* CaIrY (space group F-43m), (110) facet, 16.6 Å thick film: N12-SX (remark: doubtful: the gap is so narrow that the bands may be crossed or inverted) calculated bandgap energy 0.02 eV
* Fe6Ge2Si (space group P-62m), (10-10) facet, 22.3 Å thick film: GGA-PBEsol calculated bandgap energy 0.00 eV
* Mg4Si3GeP2As6 (space group P1): HSE calculated bandgap energy 1.88 eV
* CsZnInCl6 (space group P312), (11-20) surface, 12.9 Å film: HSE calculated bandgap energy 4.93 eV
* Co2Ga3RhZr3 (space group P-62m), (10-10) facet, 12.0 Å thick film: GGA-PBEsol calculated bandgap energy 0.00 eV
* HfSSe3Ti (space group Pm), sheet, 3L: N12 calculated bandgap energy 0.00 eV
* La3SSb2 (space group P-3m1), (10-10) facet, 15.3 Å thick film: GGA-PBEsol calculated bandgap energy 0.00 eV
* boron monoselenide (space group Fmm2), sheet, layer number N = 1: GW (G0W0@r2SCAN) calculated bandgap energy 4.27 eV
* CaMgS2, (001) film, thickness t ≈ 8 Å (ordered-cell indices): r²SCAN calculated bandgap energy 3.72 eV
* Al8Hf2Ir (space group P4/mmm): r²SCAN calculated bandgap energy 0.00 eV
* Al4Ir3Pt (space group P4/mmm), (110) facet, 4.1 Å thick film: r²SCAN calculated bandgap energy 0.00 eV
* CaMgYZn, (110) film, ≈10-Å-thick layer: GGA-PBEsol calculated bandgap energy 0.00 eV
* Co2IrRh (space group I-4m2), (100) facet, 7.2 Å thick film: HSEsol calculated bandgap energy 0.00 eV
* NSc2Zn (space group Cmcm), (001) facet, 6.6 Å thick film: HSE calculated bandgap energy 0.00 eV
* Cu2Ge3O8 (space group C2/m), (100) facet, 9.6 Å thick film: HLE16 (remark: not the ground state) calculated bandgap energy 0.00 eV
* Al3As2P (space group Cmc21), (110) facet, 11.9 Å thick film: r²SCAN calculated bandgap energy 2.10 eV
* Cu2GaRhSc4 (space group R-3m): r2SCAN+D3(BJ) calculated bandgap energy 0.00 eV
* SiS (space group Cmc21), sheet, 1 layer: HSE06+D3 calculated bandgap energy 1.08 eV
* Ru2Ta3W (space group P4/mmm), (101) facet, 12.0 Å thick film: HISS calculated bandgap energy 0.00 eV
* SrIn2Bi (space group Pmmn): r²SCAN calculated bandgap energy 0.00 eV
* triclinic copper(II) tungstate: HSE (remark: not the ground state) calculated bandgap energy 2.93 eV; vs measured: band gap = 2.25 eV
* FrNa2P (space group Pmmn), (100) facet, 5.0 Å thick film: HSE calculated bandgap energy 0.61 eV
* CaScTiPt2 (space group I-4m2), (100) surface, 10.9 Å film: HISS calculated bandgap energy 0.00 eV
* GeNiTa2 (space group P21/m), (010) facet, 5.4 Å thick film: HSE calculated bandgap energy 0.23 eV